DFT results

At the r²SCAN level, a Li substitutional on Ag (Li_Ag) in orthorhombic AgCu7 (#65) (1 in 4) shows a substitution energy of -0.4 eV.

At the PBEsol level, a Hg substitutional on Ga (Hg_Ga) in trigonal InGaAsSb (#156) (1 in 9) shows a substitution energy of 0.9 eV.